DFT (r2SCAN) predicts that RuIrF6 in R-3 has a Ru root mean square displacement (1D RMSD) at 0 K of 0.032 Å, an Ir root mean square displacement (1D RMSD) at 0 K of 0.028 Å and a F root mean square displacement (1D RMSD) at 0 K of 0.059 Å.
DFT (r2SCAN) gives PrRhO3 in Pnma a Pr root mean square displacement (1D RMSD) at 0 K of 0.032 Å, a Rh root mean square displacement (1D RMSD) at 0 K of 0.030 Å and an O root mean square displacement (1D RMSD) at 0 K of 0.055 Å.
r2SCAN+rVV10 predicts that La3YS6 in R-3 has a La root mean square displacement (1D RMSD) at 0 K of 0.038 Å, an Y root mean square displacement (1D RMSD) at 0 K of 0.041 Å and a S root mean square displacement (1D RMSD) at 0 K of 0.055 Å.
r2SCAN+rVV10 gives K2SrCeSe4 in P2/m a K root mean square displacement (1D RMSD) at 0 K of 0.063 Å, a Sr root mean square displacement (1D RMSD) at 0 K of 0.044 Å, a Ce root mean square displacement (1D RMSD) at 0 K of 0.036 Å and a Se root mean square displacement (1D RMSD) at 0 K of 0.046 Å.
DFT (r2SCAN) gives full-Heusler Ni2TiIn a Ni root mean square displacement (1D RMSD) at 0 K of 0.050 Å, a Ti root mean square displacement (1D RMSD) at 0 K of 0.043 Å and an In root mean square displacement (1D RMSD) at 0 K of 0.037 Å.
r2SCAN+U+rVV10 gives thallium manganese trichloride in Pnma a Tl root mean square displacement (1D RMSD) at 0 K of 0.046 Å, a Mn root mean square displacement (1D RMSD) at 0 K of 0.053 Å and a Cl root mean square displacement (1D RMSD) at 0 K of 0.060 Å.
DFT (r2SCAN) predicts that Mg3Ta2O8 in C2/c has a Mg root mean square displacement (1D RMSD) at 0 K of 0.052 Å, a Ta root mean square displacement (1D RMSD) at 0 K of 0.029 Å and an O root mean square displacement (1D RMSD) at 0 K of 0.056 Å.
DFT (r2SCAN) predicts that LaAl(PO4)2 in P-3 has a La root mean square displacement (1D RMSD) at 0 K of 0.038 Å, an Al root mean square displacement (1D RMSD) at 0 K of 0.043 Å, a P root mean square displacement (1D RMSD) at 0 K of 0.038 Å and an O root mean square displacement (1D RMSD) at 0 K of 0.057 Å.
DFT (r2SCAN) gives La4MnOSe6 in P63mc a La root mean square displacement (1D RMSD) at 0 K of 0.039 Å, a Mn root mean square displacement (1D RMSD) at 0 K of 0.054 Å, an O root mean square displacement (1D RMSD) at 0 K of 0.059 Å and a Se root mean square displacement (1D RMSD) at 0 K of 0.045 Å.
DFT (r2SCAN) predicts that Cu2MgO4 in I41/a has a Cu root mean square displacement (1D RMSD) at 0 K of 0.036 Å, a Mg root mean square displacement (1D RMSD) at 0 K of 0.059 Å and an O root mean square displacement (1D RMSD) at 0 K of 0.053 Å.
DFT (r2SCAN) predicts that La2SF4 in R-3m has a La root mean square displacement (1D RMSD) at 0 K of 0.034 Å, a S root mean square displacement (1D RMSD) at 0 K of 0.054 Å and a F root mean square displacement (1D RMSD) at 0 K of 0.064 Å.
r2SCAN+U gives Ba3Zr2VO9 in C2/m a Ba root mean square displacement (1D RMSD) at 0 K of 0.035 Å, a Zr root mean square displacement (1D RMSD) at 0 K of 0.031 Å, a V root mean square displacement (1D RMSD) at 0 K of 0.037 Å and an O root mean square displacement (1D RMSD) at 0 K of 0.059 Å.